{"formula": "gas-phase reaction In(NMe2)2(OiPr) → In(NMe2)2 + OiPr", "xc": "PBE0-D3(BJ)", "In-O distance to the leaving ligand in the reactant [Å]": 1.994, "total Wiberg-Mayer bond order to the leaving ligand": 0.74, "relaxed force constant of the bond that breaks [N/m]": 270, "Bader charge on the leaving ligand in the reactant [e]": -0.65, "electronic dissociation energy to unrelaxed fragments [kJ/mol]": 317}